HfO2:(Ca,Ta) in the polar Pca2₁ phase, on 3.12% and 6.25% of cation sites respectively (0 GPa, one Hf29Ta2CaO64 quasirandom supercell, spatially uniform +P to −P switching, cross-plane oxygen motion through Pbcm) was studied in HSE06 on r2SCAN+rVV10 geometries, where its theoretical energy band gap (at the transition state) equals 5.32 eV. Within r2SCAN, migration of the oxygen interstitial in Ni1 Si2 (Fm-3m) (at the top of the highest barrier on the 3D diffusion pathway, 3 Si and 1 Ni neighboring O) (remark: rough, from a coarse k-mesh) is found to have a trace of the relaxation volume tensor of 10.0 Å³.